First-principles data

Si [Fd-3m], Hf on Si's site at the 90° Shockley partial, Burgers vector 1/6⟨112⟩, line along ⟨110⟩, glide plane (111), core structure: glide set, with the single-period reconstruction, one defect per 15.4 Å of line by DFT (r2SCAN) (remark: not checked against measurements) → charge transition level ε(0/-1) at the dislocation core, relative to the bulk VBM 0.52 eV
gallium(III) phosphide [No. 216], Ni_i at the Ga core of the Lomer edge dislocation, Burgers vector 1/2⟨110⟩, line along ⟨110⟩, glide plane (001), core structure: 5/7 ring, one defect per 15.4 Å of line by DFT (r2SCAN) (remark: not checked against measurements; the crystal between the cell's cores is strongly sheared) → Fermi level above the bulk VBM at which the defect in the bulk changes between charge states +1 and 0 0.22 eV